monoclinic Ag$_4$ZnIn$_2$ intermetallic (C2/m, monoclinic), (100) slab, 11.6 Å thick film / HSE06 hybrid DFT / computed electronic band gap: 0.0 eV
tetragonal La$_2$Ir$_3$PdAl$_4$ intermetallic (P$\bar{4}$m2, tetragonal), neutral interstitial Al, calculated in a cell of 40 atoms / DFT-LDA / density of states within about 0.4 eV of the Fermi energy: 0.624 states/eV per atom
orthorhombic vanadium carbide V$_3$C (Pnma, orthorhombic), (010) slab, 9.8 Å thick film / DFT-LDA / computed electronic band gap: 0.0 eV
BeP2 (C2/c), Pb substituting for P (site 1 of 5), 1 in 16 / vdW-DF2 (remark: doubtful) / total spin moment per cell: 0.107 μ_B / max. atomic spin moment m$_s$: 0.021 μ_B
tetragonal Rh$_5$Ni intermetallic (P4/mmm, tetragonal), (110) slab, 3.8 Å thick film / DFT (PBEsol) / computed electronic band gap: 0.0 eV
2H-tantalum disulfide (P6$_3$/mmc, hexagonal), S-site Si, 1-in-16 replacement / rVV10 / ΔE$_{sub}$: 3.3 eV
Nb$_2$RuAl$_3$ intermetallic, (10$\bar{1}$0) slab, roughly 13 angstroms thick, using the ordered phase's crystallographic axes, outermost aluminum atoms replaced by germanium / r2SCAN meta-GGA / density of states within about 0.2 eV of the Fermi energy: 0.586 states/eV per atom
Pb5SnS6 (C2/m), neutral Pb vacancy (site 3 of 3), 36-atom cell, from the pure elements / MACE-MPA-0 (machine-learned potential) / formation enthalpy: 1.3 eV